First-principles data

Calculations on a pair made of vanadium replacing silicon and hydrogen in an interstitial position in 4H-silicon carbide (space group P63mc) (4H polytype, charge -2, spin 1, on the quasi-cubic site of Si, about Cs symmetry, nucleus: V with 1 H at 1.70 Å and 4 C at 2.05 to 2.10 Å, part of the defect and with the most spin) with HSE06 (remark: not checked against measurements) yield a ⁵¹V nuclear quadrupole coupling constant (NQCC) of 7.51 MHz and an asymmetry parameter η of 0.20.